DFT results

Task: estimate the HSE06 result for CaPdAlSi$_2$ (I$\bar{4}$m2) (biaxial ε$_∥$ = +1.2%, (100) plane).
Answer: calculated energy gap 0.0 eV

Q: What does MACE-MPA-0 (machine-learned potential) give for In2SnGeSe4 (P2/m)?
A: The arithmetic mean of the Voigt and Reuss shear moduli is 18.04 GPa, the E$_{Hill}$ is 48.05 GPa, the Poisson's ratio (Hill) is 0.332, the aggregate compressional wave velocity V$_P$ is 3.472 km/s, the speed of sound (shear waves, polycrystal) is 1.742 km/s and the Debye temperature from elastic constants is 197.0 K.

Q: What does PBEsol give for ordered In$_{1.5}$Ga$_{0.5}$O$_3$ (Cmc2$_1$) (pressurized to 12 GPa) (remark: doubtful)?
A: The mean electronic dielectric constant ε$_∞$ is 4.863 and the direction-averaged n(0) is 2.205.

Task: estimate the PBEsol result for 211 MAX phase Zr$_2$AlC.
Answer: average volume per atom 17 A^3/atom

Task: estimate the HSE06 result for Mg$_2$YRu$_2$ (I4/mmm).
Answer: electronic density of states near the Fermi level (within about 0.2 eV) 0.415 states/eV per atom, near-E$_F$ spin polarization -34.85 %, stiffness matrix element C11 75.43 GPa, stiffness matrix element C12 93.28 GPa, stiffness matrix element C13 58.40 GPa and stiffness matrix element C33 114.2 GPa

Task: estimate the r2SCAN result for Ba$_2$HgP$_2$ (I4/mmm).
Answer: ΔE$_f$ -1.0 eV atom⁻¹

Q: What does HSE06 give for K2ThSnS4 (P2/m)?
A: The calculated energy gap is 2.0 eV.

Q: What does r2SCAN give for Ga4P2AsSb (Pmm2) (on the lattice of Al4P2AsSb)?
A: The hole effective mass (harmonic mean over directions) is 0.160 m_e.

Q: What does r2SCAN give for MgZr$_3$N (Pmmm) (biaxial ε$_∥$ = -3.6%, (100) plane)?
A: The lowest Γ-point phonon frequency excluding acoustic modes (imaginary reported as negative) is 145.9 cm⁻¹.

Task: estimate the rVV10 result for HfV$_3$S$_3$Se$_5$ (P3m1).
Answer: volumetric mass density 5.390 g/cm^3, average nearest-neighbor distance ⟨d$_{NN}$⟩ 2.504 Å, cell length a 3.496 Å, lattice parameter c 23.93 Å and average distance from the V site to its 6 nearest neighbors 2.501 Å

Task: estimate the HSE06 result for Rb$_2$MgICl$_3$ (Immm).
Answer: calculated energy gap 5.0 eV

Task: estimate the r2SCAN result for Al$_4$P$_2$AsSb (P$\bar{4}$2m).
Answer: speed of sound (shear waves, polycrystal) 3.666 km/s and Debye temperature from elastic constants 425.6 K

Task: estimate the PBEsol result for HfRh2Zn (Immm).
Answer: cell length a 4.379 Å, cell parameter along the b axis 4.382 Å, lattice parameter c 6.199 Å, volumetric mass density 12.55 g/cm^3, average nearest-neighbor distance ⟨d$_{NN}$⟩ 2.682 Å and average distance from Hf to its 8 nearest neighbors 2.683 Å

Task: estimate the LDA result for Ta$_2$NbAu (P4/mmm) (remark: without LO-TO splitting).
Answer: highest optical phonon frequency at Γ 241 cm⁻¹

Q: What does r2SCAN give for CsPbCl$_3$ (I4/mcm)?
A: The calculated direct band gap is 2.664 eV.

Task: estimate the vdW-DF2 result for Zn$_2$SiO$_4$ (Pbam).
Answer: calculated direct band gap 1.836 eV
Measurements on Zn2SiO4 (willemite, R-3) find a band gap of 5.4 eV.